Computed values

Crystal & Symmetry & Method & Result \\
\hline
FePt$_6$Au & P4/mmm, tetragonal & r²SCAN & ω$_p$ 5.77 eV; square root of the mean-square Fermi velocity 4.97 ×10⁵ m/s; product of electrical resistivity ρ and carrier mean free path λ 8.45 ×10⁻¹⁶ Ω m²; minimum plasma frequency 5.35 eV; ω$_p$,max 5.97 eV; resistivity–mean free path product along the best axis 7.95 ×10⁻¹⁶ Ω m² \\
Nb$_7$Pt & R$\bar{3}$m, rhombohedral & r²SCAN & real part of the dielectric function at 633 nm -12; imaginary permittivity ε″ at 633 nm 30 \\
Y$_3$Pd$_3$Zn$_8$ & Immm, orthorhombic & r²SCAN & partial DOS of Y 4d states at E$_F$ per eV and Y atom 0.86; partial DOS of Pd 4d states at E$_F$ per eV and Pd atom 0.15; partial DOS of Zn 3d states at E$_F$ per eV and Zn atom 0.009 \\
Na$_5$SbO$_5$ & C2/c, monoclinic & r²SCAN & electron effective mass along a direction 6° from [100] 0.42 m_e; electron effective mass at 6° from the normal to the ab plane 0.43 m_e; electron effective mass along b 0.47 m_e \\